Simulation summary

Compound & System & Theory & Ionisation energy [eV] \\
\hline
platinum ditelluride & 2D form & HSE06 & 5.14 \\